{"compound": "amorphous InGaZnO4 cooled from the melt at 270 K/ps", "system": "O atom (bonded to 1 In, 1 Ga and 1 Zn; to 2 In, 1 Ga and 1 Zn without the defect; 3.02 Å from the defect) at an O vacancy holding one H (charge +1; as H on metal; the missing O was bonded to 1 In and 3 Zn; nearest metals Zn at 1.9 Å, Zn at 2.3 Å, In at 2.6 Å, Zn at 2.9 Å and Ga at 3.2 Å)", "method": "DFT (r2SCAN)", "remark": "not checked against measurements; a learned potential made the glass; includes a lasting rearrangement of the glass; without the cell's charged background, about 0.2 eV higher per unit of positive charge; with the core hole its sign may differ", "O 1s XPS binding energy shift (initial-state approximation) referenced to the mean of all O sites in the defect-free film [eV]": -0.04, "initial-state O 1s core-level shift (CLS) from the same atom's binding energy in the pristine structure [eV]": -0.19}